formula & symmetry & system & theory & density of states within about 0.2 eV of the Fermi energy [states/eV per atom] & spin polarization near the Fermi level [%] & maximum spin magnetic moment on a single atom [μ_B] \\
\hline
HfNbCrN$_{3}$ & P3m1 & -1% uniaxial strain along [0001] & AM05 & 0.371 & -7.14 & 2.134 \\